Y2MgF8 [C2/m, No. 12] by DFT-HSE06 -> ε∞ 2.19, n 1.48, optical birefringence 0.033, reflectivity below the band gap 0.037, electronic polarizability αe 9.60 Å³ per formula unit
LuSF [R-3m] by DFT-HSE06 -> ε∞ 4.36, n 2.09, optical birefringence 0.011, reflectivity below the band gap 0.124, electronic polarizability αe 6.92 Å³ per formula unit